Calculated properties

| Compound | Symmetry | Theory | Result |
|---|---|---|---|
| Rb₃TbSc₂Se₆ | #12 | r²SCAN+rVV10 shifted to the HSE06 gap | static refractive index n(0) 2.35; ion-clamped dielectric constant 5.53; 589 nm refractive index 2.54; birefringence in the long-wavelength limit 0.138; birefringence at a wavelength of 589 nm 0.209; photon energy hν at the 1 per micron onset of direct absorption 3.17 eV |
| PuH₂Cl₈ | #2 | r²SCAN+rVV10 shifted to the HSE06 gap | static refractive index n(0) 2.17; ion-clamped dielectric constant 4.72; 589 nm refractive index 2.55; birefringence in the long-wavelength limit 0.109; birefringence at a wavelength of 589 nm 0.652; photon energy hν at the 1 per micron onset of direct absorption 1.70 eV |
| C13H10F3NO2 | P-1 | r²SCAN+rVV10 shifted to the HSE06 gap | static refractive index n(0) 1.92; ion-clamped dielectric constant 3.68; 589 nm refractive index 2.21; birefringence in the long-wavelength limit 0.798; birefringence at a wavelength of 589 nm 1.412; photon energy hν at the 1 per micron onset of direct absorption 2.52 eV |
| Y₂H₂Br₃Cl | #156 | r²SCAN+rVV10 shifted to the HSE06 gap | static refractive index n(0) 2.05; ion-clamped dielectric constant 4.20; 589 nm refractive index 2.11; birefringence in the long-wavelength limit 0.079; birefringence at a wavelength of 589 nm 0.094; νd 26 |
| TeSO₄ | #9 | r²SCAN shifted to the HSE06 gap | static refractive index n(0) 1.98; ion-clamped dielectric constant 3.92; 589 nm refractive index 2.04; birefringence in the long-wavelength limit 0.160; birefringence at a wavelength of 589 nm 0.183; νd 24 |
| LiSrPuSe₃ | #11 | r²SCAN+rVV10 shifted to the HSE06 gap | static refractive index n(0) 2.37; ion-clamped dielectric constant 5.61; 589 nm refractive index 2.69; birefringence in the long-wavelength limit 0.165; birefringence at a wavelength of 589 nm 0.424; photon energy hν at the 1 per micron onset of direct absorption 2.02 eV |
| C₁₈H₂₀N₂NiO₄ | #2 | r²SCAN+rVV10 shifted to the HSE06 gap | static refractive index n(0) 1.86; ion-clamped dielectric constant 3.44; 589 nm refractive index 1.92; birefringence in the long-wavelength limit 0.548; birefringence at a wavelength of 589 nm 0.630; νd 17 |
| CsH₄I₃ | #12 | r²SCAN+rVV10 shifted to the HSE06 gap | static refractive index n(0) 2.14; ion-clamped dielectric constant 4.58; 589 nm refractive index 2.60; birefringence in the long-wavelength limit 1.153; birefringence at a wavelength of 589 nm 2.061; photon energy hν at the 1 per micron onset of direct absorption 2.59 eV |
| ZnVO₃ | #62 | r²SCAN+U shifted to the HSE06 gap | static refractive index n(0) 2.51; ion-clamped dielectric constant 6.32; 589 nm refractive index 2.74; birefringence in the long-wavelength limit 0.354; birefringence at a wavelength of 589 nm 0.515; photon energy hν at the 1 per micron onset of direct absorption 2.36 eV |
| CsInVCl₆ | #149 | r²SCAN+U+rVV10 shifted to the HSE06 gap | static refractive index n(0) 1.71; ion-clamped dielectric constant 2.91; 589 nm refractive index 1.75; birefringence in the long-wavelength limit 0.035; birefringence at a wavelength of 589 nm 0.057; νd 20 |
| Tl₃HoSc₂Se₆ | #12 | r²SCAN+rVV10 shifted to the HSE06 gap | static refractive index n(0) 2.87; ion-clamped dielectric constant 8.24; 589 nm refractive index 3.24; birefringence in the long-wavelength limit 0.140; birefringence at a wavelength of 589 nm 0.238; photon energy hν at the 1 per micron onset of direct absorption 2.34 eV |
| C₂₆H₂₀N₂O₂S₄ | #2 | r²SCAN+rVV10 shifted to the HSE06 gap | static refractive index n(0) 2.12; ion-clamped dielectric constant 4.48; 589 nm refractive index 2.68; birefringence in the long-wavelength limit 0.846; birefringence at a wavelength of 589 nm 2.079; photon energy hν at the 1 per micron onset of direct absorption 1.55 eV |
| Rb₃NbPo₂Se₂ | #42 | r²SCAN+rVV10 shifted to the HSE06 gap | static refractive index n(0) 2.33; ion-clamped dielectric constant 5.44; 589 nm refractive index 2.79; birefringence in the long-wavelength limit 0.146; birefringence at a wavelength of 589 nm 0.423; photon energy hν at the 1 per micron onset of direct absorption 1.86 eV |
| RuHCl₅ | #15 | r²SCAN+rVV10 shifted to the HSE06 gap | static refractive index n(0) 2.33; ion-clamped dielectric constant 5.44; 589 nm refractive index 2.81; birefringence in the long-wavelength limit 0.412; birefringence at a wavelength of 589 nm 0.567; photon energy hν at the 1 per micron onset of direct absorption 2.02 eV |
| LaO(NO3) | Pmmn | r²SCAN shifted to the HSE06 gap | static refractive index n(0) 1.87; ion-clamped dielectric constant 3.51; 589 nm refractive index 1.91; birefringence in the long-wavelength limit 0.181; birefringence at a wavelength of 589 nm 0.200; νd 32 |
| KInW₂O₈ | #164 | r²SCAN shifted to the HSE06 gap | static refractive index n(0) 1.75; ion-clamped dielectric constant 3.07; 589 nm refractive index 1.78; birefringence in the long-wavelength limit 0.044; birefringence at a wavelength of 589 nm 0.047; νd 41 |
| Ba3SrCl4F4 | P4mm | r²SCAN shifted to the HSE06 gap | static refractive index n(0) 1.68; ion-clamped dielectric constant 2.83; 589 nm refractive index 1.70; birefringence in the long-wavelength limit 0.011; birefringence at a wavelength of 589 nm 0.012; νd 57 |
| C₁₁H₁₆Cl₂HgN₄ | #2 | r²SCAN+rVV10 shifted to the HSE06 gap | static refractive index n(0) 1.74; ion-clamped dielectric constant 3.01; 589 nm refractive index 1.77; birefringence in the long-wavelength limit 0.135; birefringence at a wavelength of 589 nm 0.146; νd 33 |
| C₆H₁₃NO₂ | #1 | r²SCAN+rVV10 shifted to the HSE06 gap | static refractive index n(0) 1.58; ion-clamped dielectric constant 2.49; 589 nm refractive index 1.59; birefringence in the long-wavelength limit 0.085; birefringence at a wavelength of 589 nm 0.090; νd 69 |
| Li₅CuSe₃ | #15 | r²SCAN shifted to the HSE06 gap | static refractive index n(0) 2.18; ion-clamped dielectric constant 4.76; 589 nm refractive index 2.29; birefringence in the long-wavelength limit 0.045; birefringence at a wavelength of 589 nm 0.081; νd 13 |
| Mg₂PoS | #122 | r²SCAN shifted to the HSE06 gap + SOC | static refractive index n(0) 2.33; ion-clamped dielectric constant 5.45; 589 nm refractive index 2.58; birefringence in the long-wavelength limit 0.004; birefringence at a wavelength of 589 nm 0.051; photon energy hν at the 1 per micron onset of direct absorption 2.15 eV |
| Sr₃SbAs₂ | #189 | r²SCAN+rVV10 shifted to the HSE06 gap | static refractive index n(0) 2.93; ion-clamped dielectric constant 8.57; 589 nm refractive index 3.04; birefringence in the long-wavelength limit 1.051; birefringence at a wavelength of 589 nm 1.095; photon energy hν at the 1 per micron onset of direct absorption 1.78 eV |
| BiCr(PO₄)₂ | #164 | r²SCAN+U shifted to the HSE06 gap | static refractive index n(0) 1.89; ion-clamped dielectric constant 3.58; 589 nm refractive index 1.93; birefringence in the long-wavelength limit 0.047; birefringence at a wavelength of 589 nm 0.047; νd 36 |
| CsRuS₂ | #12 | r²SCAN+rVV10 shifted to the HSE06 gap | static refractive index n(0) 3.04; ion-clamped dielectric constant 9.24; 589 nm refractive index 2.83; birefringence in the long-wavelength limit 1.210; birefringence at a wavelength of 589 nm 1.589; photon energy hν at the 1 per micron onset of direct absorption 1.25 eV |